Calculated properties

rhombohedral Ru5Ni (space group R32, rhombohedral), (10-10)-oriented surface, film thickness 6.6 Å by BEEF-vdW => work function 4.69 eV
orthorhombic CoTeBr (space group Pmmn, orthorhombic), two-dimensional structure, number of layers: 2 by r2SCAN+rVV10 => work function 6.00 eV
trigonal VMoC (space group P3m1, trigonal), (11-20)-oriented surface, film thickness 4.4 Å by PBEsol => work function 3.92 eV
orthorhombic Ba2CuO3 (space group Immm, orthorhombic), (100)-oriented surface, film thickness 9.4 Å by r²SCAN => work function 2.70 eV